{"compound": "O-vacancy defect in low-density a-InGaZnO4 (5.24 g cm⁻³)", "system": "site-averaged value", "method": "HISS + transition-state theory with r2SCAN prefactors", "remark": "a learned potential made the glass; not checked against measurements; in r2SCAN it would probably ionise first at most sites; a larger cell would probably lower r2SCAN's barrier at most sites", "lg(k/s⁻¹) of lowest-barrier vacancy hopping at 100 °C in charge state 0": -10.4, "lg(k/s⁻¹) of lowest-barrier vacancy hopping at 250 °C in charge state 0": -3.5, "lg(k/s⁻¹) of lowest-barrier vacancy hopping at 400 °C in charge state 0": 0.4}
{"compound": "interstitial F in amorphous In-Ga-Zn-O with an In:Ga:Zn atomic ratio of 1:3:6", "system": "site-averaged value", "method": "HISS + transition-state theory with r2SCAN prefactors", "remark": "a learned potential made the glass; not checked against measurements; a lower hop is often missed; one hop doesn't show how mobile it is; leaves out hops that are too fast for the theory, which lowers the mean", "log10 of the F jump frequency per second via the lowest-barrier path, q = -1, at 100 °C": 0.2, "log10 of the F jump frequency per second via the lowest-barrier path, q = -1, at 250 °C": 3.9, "log10 of the F jump frequency per second via the lowest-barrier path, q = -1, at 400 °C": 5.9}
{"compound": "fluorine substituting for oxygen in amorphous indium gallium zinc oxide (In:Ga:Zn = 2:1:2)", "system": "site-averaged value", "method": "HSE06 + transition-state theory with r2SCAN prefactors", "remark": "a learned potential made the glass; not checked against measurements; a lower hop is often missed; one hop doesn't show how mobile it is", "log10 of the F jump frequency per second via the lowest-barrier path, q = +1, at 100 °C": -6.5, "log10 of the F jump frequency per second via the lowest-barrier path, q = +1, at 250 °C": -0.8, "log10 of the F jump frequency per second via the lowest-barrier path, q = +1, at 400 °C": 2.3}
{"compound": "an O vacancy in amorphous In-Sn oxide (In:Sn = 5:1)", "system": "mean over sites", "method": "HSE06 + transition-state theory with r2SCAN prefactors", "remark": "a learned potential made the glass; not checked against measurements", "lg(k/s⁻¹) of lowest-barrier vacancy hopping at 100 °C in charge state +2": 3.3, "lg(k/s⁻¹) of lowest-barrier vacancy hopping at 250 °C in charge state +2": 6.0, "lg(k/s⁻¹) of lowest-barrier vacancy hopping at 400 °C in charge state +2": 7.5}